Calculated properties

PBEsol predicts that rhombohedral Ta$_{2}$V$_{2}$C$_{3}$ (space group R3m, rhombohedral) has a computed energy gap of 0.00 eV.
HSE06 gives trigonal CdZnO$_{2}$ (space group P3m1, trigonal) a computed energy gap of 1.29 eV.
TM gives TaAg3 (space group P-6m2) a computed energy gap of 0.00 eV.
r2SCAN gives InGa3Al3As7 (space group R3m) (on the lattice of InGa3Al3P7) a computed energy gap of 1.12 eV.
HISS gives MnRu5Sn6 (space group C2/m) a computed energy gap of 0.00 eV.
HSE06+D3(BJ) gives triclinic C$_{7}$H$_{7}$Cl$_{2}$CuN$_{7}$ (space group P-1, triclinic) (pressure: 1.5 GPa) a computed energy gap of 2.61 eV.
r²SCAN+D3(BJ) predicts that monoclinic ScSb$_{3}$Se$_{4}$Te$_{2}$ (space group Cm, monoclinic) (-1% [010] uniaxial strain) has a computed energy gap of 0.65 eV.
HSE06 predicts that monoclinic AgCd$_{2}$SbSe$_{4}$ (space group Cm, monoclinic) has a computed energy gap of 1.54 eV.
HSE06+D3(BJ) gives triclinic C$_{6}$H$_{14}$P$_{4}$O$_{4}$Te$_{2}$ (space group P-1, triclinic) (biaxially strained by -2.4% in the (001) plane) a computed energy gap of 1.07 eV.
HSE12s gives hexagonal TaNbCo$_{4}$ (space group P-6m2, hexagonal) a computed energy gap of 0.00 eV.
HSE06 predicts that tetragonal Ga$_{4}$Si$_{2}$TeSe (space group I-4, tetragonal) (pressure: 1 GPa) has a computed energy gap of 1.31 eV.
HSE06 predicts that orthorhombic ScNiO$_{3}$ (space group Pnma, orthorhombic) (spin-paired calculation) has a computed energy gap of 0.00 eV.
HSE06 predicts that CrAl (space group Fd-3m) (-1.5% biaxial strain in the (110) plane) has a computed energy gap of 0.88 eV.
PBEsol gives cubic Ti$_{3}$Te (space group Pm-3n, cubic) (+1% [001] uniaxial strain) a computed energy gap of 0.00 eV.
HSE06 gives trigonal Ga$_{2}$PSb (space group P3m1, trigonal) (50% unlike-species pairs, P3m1 ordering) a computed energy gap of 0.00 eV.
vdW-DF-cx gives hexagonal NiCN$_{2}$ (nickel cyanamide) (space group P6$_{3}$/mmc, hexagonal) (remark: not the ground state; doubtful) a computed energy gap of 0.00 eV.
LDA predicts that trigonal Ru$_{2}$AgCu$_{5}$ (space group P3m1, trigonal) (same cell size and shape as Ru$_{2}$NiCu$_{5}$) has a computed energy gap of 0.00 eV.
r²SCAN+rVV10 gives CdSbO2F (space group P21/m) a computed energy gap of 2.39 eV.
GW (G0W0@PBE) gives orthorhombic Nb$_{2}$MoO$_{8}$ (space group Cmm2, orthorhombic) a computed energy gap of 2.48 eV.
LDA+SOC gives Ni3Sb (space group P63/mmc) a computed energy gap of 0.00 eV.
HSE06+D3 gives monoclinic C$_{8}$H$_{4}$N$_{2}$S$_{2}$ (space group P2$_{1}$/c, monoclinic) (pressure: 1.5 GPa) a computed energy gap of 3.75 eV.
HSE06 predicts that trigonal RuTi$_{2}$O$_{6}$ (space group P312, trigonal) (same cell size and shape as TaTi$_{2}$O$_{6}$) has a computed energy gap of 0.00 eV.
HSE06 predicts that tetragonal Hf$_{2}$Sn (space group I4/mmm, tetragonal) (biaxially strained by -1.5% in the (001) plane) has a computed energy gap of 0.00 eV.
HSE06 predicts that trigonal RuAgF$_{6}$ (space group P-31c, trigonal) has a computed energy gap of 2.73 eV.
LDA gives Se2Cl (space group C2/m) a computed energy gap of 0.45 eV.
PBEsol gives monoclinic BaSrO$_{4}$ (space group C2/m, monoclinic) (pressure: 12 GPa) a computed energy gap of 2.33 eV.
vdW-DF-cx gives tetragonal Sr$_{5}$CaMg$_{4}$ (space group P4/mmm, tetragonal) a computed energy gap of 0.00 eV.
rev-vdW-DF2 gives monoclinic C$_{3}$FN (space group P2$_{1}$/m, monoclinic) (pressure: 3 GPa) a computed energy gap of 3.77 eV.
When unstrained CdTe (phase not stated) is measured, the band gap is 1.5 eV (rounded value). vdW-DF3-opt2 predicts that rock-salt cadmium(II) telluride (space group Fm-3m, cubic) (biaxially strained by -1.5% in the (111) plane) has a computed energy gap of 0.00 eV.
LAK predicts that monoclinic C$_{4}$H$_{7}$BrINTe$_{2}$ (space group Cc, monoclinic) has a computed energy gap of 2.25 eV.
HISS predicts that trigonal BaEuIrZn$_{6}$ (space group P3m1, trigonal) has a computed energy gap of 0.00 eV.
HSE06 gives trigonal Rb$_{3}$Cs$_{3}$Cd$_{6}$AsP$_{5}$ (space group P31m, trigonal) (-2.25% [1-100] uniaxial strain) a computed energy gap of 0.78 eV.